compound, symmetry, method, enthalpy of formation [eV/atom]
V5Rh4Pd, P4/mmm, r2SCAN meta-GGA, -0.37
Cs4SrCd3F12, Im-3m, r2SCAN meta-GGA, -2.96
MgSc2Se4, I-42d, r2SCAN meta-GGA, -1.76
La5Sc4Au4, I4/m, r2SCAN meta-GGA, -0.54
Y3Mg3AgAu2, P-62m, r2SCAN meta-GGA, -0.59
TaWO6, Fm-3m, r2SCAN meta-GGA, -2.35
SrRu4P3, P4/mmm, r2SCAN meta-GGA, -0.76
HfTi2Ni, P4/mmm, r2SCAN meta-GGA, -0.15